DFT results

At the r2SCAN level, Ge1 Rh5 Ta2 (P4/mmm) shows a formation energy of -0.56 eV per atom.
According to HSE06, Cr8 Fe3 Mg1 O16 (P-4m2) has a formation energy of -2.28 eV per atom.
According to r2SCAN+rVV10, the (0001) face of C2 Nb1 Ti3 Tl2 (P3m1) has a surface energy of 2.02 J/m².
At the the study of adsorption in the RPA (on RPBE's orbitals and structures) level, the (0001) face of Ga1 Hf1 Ni1 (P-62m) shows an energy of H on one atom less that at its best other site, in the RPA of 0.30 eV.
At the r2SCAN level, the (001) surface of CuAlSnS4 (P4122) shows a surface energy of 0.51 J/m².
At the DD-r2SCANH with spin-orbit coupling level, SrCa2O3 (P-3m1) shows a theoretical band gap of 6.36 eV.
According to LDA, N1 O1 Ti3 (R3c) has a net magnetic moment of 0.00 μB per atom.
At the r2SCAN level, the (30-32) face of Co1 Ga1 Hf1 (P-62m) shows a work function of 4.18 eV.
At the revTPSS level, Mg1 Rh3 (Imm2) shows a formation energy of -0.20 eV per atom.
According to r2SCAN+rVV10, the (101) surface of Cu15Mg8Ge8NbTe32 (I-4) has a surface energy of 0.51 J/m².
According to r2SCAN, C1 Mg2 Sc2 (R-3m) has a density of 2.48 g/cm³, an energy above competing phases of 3 meV/atom, a cohesive energy of 4.18 eV/atom and a states at Fermi level of 0.44 per eV per atom.
According to r2SCAN+rVV10, Ni1 Ti3 Zn2 (P-3m1) has a net magnetic moment of 0.39 μB per atom.
According to r2SCAN, Ir1 Ti5 (C2/m) has a density of 7.39 g/cm³, an energy above competing phases of -10 meV/atom, a cohesive energy of 5.51 eV/atom and a states at Fermi level of 0.97 per eV per atom.
According to HSE06, Mo2 O11 Se2 Sr1 (P-1) has a net magnetic moment of 0.00 μB per atom.
At the r2SCAN level, Cr3 Pd13 (Amm2) shows a formation energy of -0.11 eV per atom.
At the r2SCAN level, Rh5 Sn3 (Pbam) shows a formation energy of -0.40 eV per atom.
According to r2SCAN, La1 Sc3 Te6 (P21/m) has a formation energy of -1.52 eV per atom.
According to PBEsol, Ho2GaSi (P21/m) (remark: 4f moments left out) has a net magnetic moment of 0.00 μB per atom.
At the r2SCAN level, α-KErW2O8 shows a formation energy of -2.79 eV per atom.
At the r2SCAN level, Ag1 Hg1 S1 (C2/m) shows a bulk modulus of 27 GPa.
At the r2SCANh level, Al7 Ga24 N32 Y1 (P1) shows a net magnetic moment of 0.00 μB per atom.
At the derived from HSE06, and from the study of doping limits (r2SCAN+rVV10, against HSE06's band edges) level, In1 Si1 Te3 (R-3) shows a span between the two doping limits of 1.45 eV.
At the r2SCAN+rVV10 level, the (101) surface of Na2HgSiTe4 (I-4) (remark: perhaps lowered by a distortion) shows a surface energy of 0.25 J/m².
According to HSE06, Cs1 Se3 Sn1 (P-1) has a theoretical least direct gap of 2.13 eV and a theoretical band gap with spin-orbit coupling of 1.88 eV.